Formula & Space group & Functional & Result \\
\hline
Cs3U2SCl10 & I4/mmm & r2SCAN+U & Cs 5p electron count per atom (filled states) 6.0; centre of gravity of the occupied Cs 5p states with respect to the top of the valence band -7.76 eV; U 6d electron count per atom (filled states) 2.4; U 5f electron count per atom (filled states) 2.7; centre of gravity of the occupied U 5f states with respect to the top of the valence band -1.69 eV; S 3p electron count per atom (filled states) 4.4 \\
orthorhombic Sc$_2$MgPd$_2$ & Immm & r²SCAN & Sc 3d electron count per atom (filled states) 1.8; occupied Sc 3d band center relative to the Fermi level -1.96 eV; Pd 4d electron count per atom (filled states) 9.4; occupied Pd 4d band center relative to the Fermi level -3.73 eV \\
tetragonal Ho$_2$Pd$_2$Pb & P4/mbm & r²SCAN & Ho 5d electron count per atom (filled states) 2.0; occupied Ho 5d band center relative to the Fermi level -2.59 eV; Pd 4d electron count per atom (filled states) 9.3; occupied Pd 4d band center relative to the Fermi level -3.47 eV; Pb 6s electron count per atom (filled states) 1.5; occupied Pb 6s band center relative to the Fermi level -8.95 eV \\
trigonal Cr$_5$Se$_6$ & P$\bar{3}$1c & r²SCAN & Cr 3d electron count per atom (filled states) 4.8; occupied Cr 3d band center relative to the Fermi level -2.56 eV; Se 4p electron count per atom (filled states) 4.7; occupied Se 4p band center relative to the Fermi level -4.01 eV \\
monoclinic Tl$_2$IrBr$_2$F$_4$ & C2/m & r2SCAN+rVV10 & Tl 6s electron count per atom (filled states) 1.9; centre of gravity of the occupied Tl 6s states with respect to the top of the valence band -3.54 eV; Tl 6p electron count per atom (filled states) 0.5; centre of gravity of the occupied Tl 6p states with respect to the top of the valence band -3.44 eV; Ir 5d electron count per atom (filled states) 6.7; centre of gravity of the occupied Ir 5d states with respect to the top of the valence band -3.37 eV \\
orthorhombic PdPt$_3$In & Pnma & r²SCAN & In 5p electron count per atom (filled states) 2.1; occupied In 5p band center relative to the Fermi level -4.53 eV \\
monoclinic TlIn$_2$I$_3$ & P2$_1$/m & r2SCAN+rVV10 & Tl 6s electron count per atom (filled states) 1.9; centre of gravity of the occupied Tl 6s states with respect to the top of the valence band -4.59 eV; Tl 6p electron count per atom (filled states) 1.1; In 5s electron count per atom (filled states) 1.8; centre of gravity of the occupied In 5s states with respect to the top of the valence band -2.94 eV; In 5p electron count per atom (filled states) 1.1 \\
tetragonal Ce$_2$Ni$_3$OsSi$_4$ & P$\bar{4}$m2 & r²SCAN & Os 5d electron count per atom (filled states) 7.2; occupied Os 5d band center relative to the Fermi level -2.92 eV; Si 3p electron count per atom (filled states) 2.8; occupied Si 3p band center relative to the Fermi level -3.55 eV \\
tetragonal CsMnP & P4/nmm & r2SCAN+rVV10 & Cs 5p electron count per atom (filled states) 5.9; centre of gravity of the occupied Cs 5p states with respect to the top of the valence band -10.13 eV; Mn 3d electron count per atom (filled states) 5.5; centre of gravity of the occupied Mn 3d states with respect to the top of the valence band -2.84 eV; P 3p electron count per atom (filled states) 4.6; centre of gravity of the occupied P 3p states with respect to the top of the valence band -2.45 eV \\
In4SbAs3 & P-43m & r2SCAN+rVV10 & In 5s electron count per atom (filled states) 1.1; occupied In 5s band center relative to the Fermi level -5.89 eV; In 5p electron count per atom (filled states) 1.7; Sb 5s electron count per atom (filled states) 1.4; occupied Sb 5s band center relative to the Fermi level -9.16 eV; Sb 5p electron count per atom (filled states) 3.6 \\
orthorhombic ScMg$_5$ & Cmmm & r²SCAN & Sc 3d electron count per atom (filled states) 2.3; occupied Sc 3d band center relative to the Fermi level -0.95 eV \\
monoclinic SrCoSb$_2$ & P2$_1$/m & r2SCAN+rVV10 & Co 3d electron count per atom (filled states) 7.9; occupied Co 3d band center relative to the Fermi level -2.27 eV; Sb 5s electron count per atom (filled states) 1.7; occupied Sb 5s band center relative to the Fermi level -9.42 eV; Sb 5p electron count per atom (filled states) 3.9; occupied Sb 5p band center relative to the Fermi level -2.79 eV \\
orthorhombic NiAu$_2$Te$_2$ & Ibam & r²SCAN & Ni 3d electron count per atom (filled states) 8.9; occupied Ni 3d band center relative to the Fermi level -1.80 eV; Au 5d electron count per atom (filled states) 9.6; occupied Au 5d band center relative to the Fermi level -4.49 eV; Te 5s electron count per atom (filled states) 1.9; occupied Te 5s band center relative to the Fermi level -12.10 eV \\
monoclinic C$_{12}$H$_{10}$CrO$_6$ & P2$_1$ & r2SCAN+rVV10 & Cr 3d electron count per atom (filled states) 5.2; centre of gravity of the occupied Cr 3d states with respect to the top of the valence band -1.32 eV; H 1s electron count per atom (filled states) 0.7; centre of gravity of the occupied H 1s states with respect to the top of the valence band -5.98 eV; C 2p electron count per atom (filled states) 2.5; centre of gravity of the occupied C 2p states with respect to the top of the valence band -5.73 eV \\
orthorhombic Lu$_2$PuO$_6$ & Immm & r2SCAN+U & Pu 5f electron count per atom (filled states) 4.6; centre of gravity of the occupied Pu 5f states with respect to the top of the valence band -2.11 eV; O 2p electron count per atom (filled states) 4.7; centre of gravity of the occupied O 2p states with respect to the top of the valence band -2.67 eV \\
BaPt3Ga2 & P6/mmm & r²SCAN & Ga 4p electron count per atom (filled states) 2.3; occupied Ga 4p band center relative to the Fermi level -4.00 eV \\
monoclinic C$_4$H$_5$N$_9$Zn & P2$_1$/c & r2SCAN+rVV10 & H 1s electron count per atom (filled states) 0.7; centre of gravity of the occupied H 1s states with respect to the top of the valence band -5.42 eV \\
tetragonal YFeC & P4$_2$/mmc & r²SCAN & Y 4d electron count per atom (filled states) 2.0; Fe 3d electron count per atom (filled states) 6.6; occupied Fe 3d band center relative to the Fermi level -1.77 eV; C 2p electron count per atom (filled states) 3.5; occupied C 2p band center relative to the Fermi level -2.49 eV \\
Y2GeBr2 & P-3m1 & r2SCAN+rVV10 & Y 4d electron count per atom (filled states) 1.8; Ge 4s electron count per atom (filled states) 1.4; centre of gravity of the occupied Ge 4s states with respect to the top of the valence band -7.73 eV; Ge 4p electron count per atom (filled states) 3.3; centre of gravity of the occupied Ge 4p states with respect to the top of the valence band -1.28 eV; Br 4p electron count per atom (filled states) 5.4 \\
monoclinic C$_9$H$_{19}$BN$_4$O$_5$ & Cc & r2SCAN+rVV10 & O 2p electron count per atom (filled states) 4.7; centre of gravity of the occupied O 2p states with respect to the top of the valence band -4.04 eV; N 2p electron count per atom (filled states) 3.1; centre of gravity of the occupied N 2p states with respect to the top of the valence band -5.50 eV \\
orthorhombic Rb$_2$AgNbTe$_4$ & Fddd & r2SCAN+rVV10 & Rb 4p electron count per atom (filled states) 6.0; centre of gravity of the occupied Rb 4p states with respect to the top of the valence band -11.14 eV; Ag 4d electron count per atom (filled states) 9.8; centre of gravity of the occupied Ag 4d states with respect to the top of the valence band -4.09 eV; Nb 4d electron count per atom (filled states) 4.2; centre of gravity of the occupied Nb 4d states with respect to the top of the valence band -2.12 eV \\
Ta2Nb & I4/mmm & r²SCAN & Ta 5d electron count per atom (filled states) 4.0; occupied Ta 5d band center relative to the Fermi level -1.68 eV; Nb 4d electron count per atom (filled states) 4.3; occupied Nb 4d band center relative to the Fermi level -1.68 eV \\
Ag5Au2Al & Pbam & r²SCAN & Ag 4d electron count per atom (filled states) 9.9; occupied Ag 4d band center relative to the Fermi level -4.88 eV; Au 5d electron count per atom (filled states) 9.7; occupied Au 5d band center relative to the Fermi level -4.82 eV; Al 3p electron count per atom (filled states) 2.6; occupied Al 3p band center relative to the Fermi level -3.95 eV \\
Sc4AgAuGa2 & R-3m & r²SCAN & Sc 3d electron count per atom (filled states) 1.8; occupied Sc 3d band center relative to the Fermi level -2.08 eV; Ag 4d electron count per atom (filled states) 9.7; occupied Ag 4d band center relative to the Fermi level -5.38 eV; Au 5d electron count per atom (filled states) 9.6; occupied Au 5d band center relative to the Fermi level -5.33 eV \\
Ti9Te16 & P2/m & r2SCAN+rVV10 & Ti 3d electron count per atom (filled states) 2.8; occupied Ti 3d band center relative to the Fermi level -2.35 eV; Te 5s electron count per atom (filled states) 1.8; occupied Te 5s band center relative to the Fermi level -11.46 eV; Te 5p electron count per atom (filled states) 4.4; occupied Te 5p band center relative to the Fermi level -3.10 eV \\
orthorhombic YSc$_3$Ga$_2$ & Pmc2$_1$ & r²SCAN & Ga 4p electron count per atom (filled states) 2.9; occupied Ga 4p band center relative to the Fermi level -1.51 eV \\
C6H14N8O4S2 & C2/c & r2SCAN+rVV10 & C 2p electron count per atom (filled states) 1.8; centre of gravity of the occupied C 2p states with respect to the top of the valence band -6.31 eV; H 1s electron count per atom (filled states) 0.5; centre of gravity of the occupied H 1s states with respect to the top of the valence band -8.02 eV; O 2p electron count per atom (filled states) 4.7; centre of gravity of the occupied O 2p states with respect to the top of the valence band -3.08 eV \\
orthorhombic Cu$_5$Ag & Cmmm & r²SCAN & Cu 3d electron count per atom (filled states) 9.8; occupied Cu 3d band center relative to the Fermi level -2.88 eV; Ag 4d electron count per atom (filled states) 9.8; occupied Ag 4d band center relative to the Fermi level -5.47 eV \\
monoclinic CaCF & C2/m & r²SCAN & C 2p electron count per atom (filled states) 3.1; centre of gravity of the occupied C 2p states with respect to the top of the valence band -1.35 eV; F 2p electron count per atom (filled states) 5.8; centre of gravity of the occupied F 2p states with respect to the top of the valence band -4.38 eV \\
orthorhombic MnPd$_5$In$_2$ & Fmmm & r²SCAN & In 5p electron count per atom (filled states) 2.1; occupied In 5p band center relative to the Fermi level -3.94 eV \\
orthorhombic Sc$_6$Pt$_2$In & Immm & r²SCAN & Sc 3d electron count per atom (filled states) 1.8; occupied Sc 3d band center relative to the Fermi level -1.61 eV; Pt 5d electron count per atom (filled states) 8.9; occupied Pt 5d band center relative to the Fermi level -4.10 eV; In 5s electron count per atom (filled states) 1.3; occupied In 5s band center relative to the Fermi level -5.94 eV \\
tetragonal Zr$_2$Cu$_2$GeSiAs$_2$ & P$\bar{4}$m2 & r²SCAN & Ge 4p electron count per atom (filled states) 2.8; occupied Ge 4p band center relative to the Fermi level -3.80 eV; Si 3p electron count per atom (filled states) 2.7; occupied Si 3p band center relative to the Fermi level -3.71 eV; As 4s electron count per atom (filled states) 1.6; occupied As 4s band center relative to the Fermi level -12.26 eV \\